HISS run on Ag2HgSSnTe3 [Cc] finished: calculated minimum direct energy gap = 0.679 eV, hole effective mass (harmonic mean over directions) = 0.271 m₀
evGW0@r²SCAN run on GeHf3N8Si2 [Cm], pressure: 10 GPa finished: calculated minimum direct energy gap = 1.659 eV
r2SCAN run on Ag4O8SiSnZn2 [P1], (100) in-plane biaxial strain of -2.4%, no out-of-plane cell relaxation finished: calculated minimum direct energy gap = 0.605 eV
HSE06 run on Al3As2Sb [P31m] finished: calculated minimum direct energy gap = 1.546 eV
HSEsol run on Sb2SnSr2 [Cmc2_1] finished: calculated minimum direct energy gap = 0.744 eV
B3LYP run on AgCuS4Sb2 [Pmn2_1] finished: calculated minimum direct energy gap = 2.086 eV
HSE06+D3 run on C18H4Cl4P4S4 [P-1] (remark: doubtful: the cells may differ in a second way, such as a distortion that only some of them made, so their differences needn't come from the stated change) finished: calculated minimum direct energy gap = 1.589 eV
HSE06+D3 run on GaInSSe [R3m], (0001) plane strained biaxially by +0.8% finished: calculated minimum direct energy gap = 1.418 eV, total energy per atom referenced to zero strain = 0.949 meV per atom, average in-plane stress (σxx + σyy)/2 (tensile > 0) = 0.818 GPa
HSE12s run on Cl2Mg2OS [C2] finished: calculated minimum direct energy gap = 4.249 eV, hole effective mass (harmonic mean over directions) = 1.275 m₀
LDA run on Ge4O5Sn [I4] finished: calculated minimum direct energy gap = 0.864 eV
HSE06 run on CSi [P3m1] finished: calculated minimum direct energy gap = 3.546 eV, G_VRH = 180.8 GPa, Hill Young's modulus EH = 426.3 GPa, single-crystal elastic constant C11 = 514.0 GPa, single-crystal elastic constant C12 = 104.8 GPa, single-crystal elastic constant C13 = 49.05 GPa; vs measured: CSi (3C, F-43m): smallest direct gap = 6.0 eV (298 K); CSi (phase not stated): shear modulus = 168 GPa (298 K), Young's modulus = 450 GPa (bulk form)
HSE06 run on PbMgYTaO6 [F-43m] finished: calculated minimum direct energy gap = 4.705 eV, hole effective mass (harmonic mean over directions) = 0.959 m₀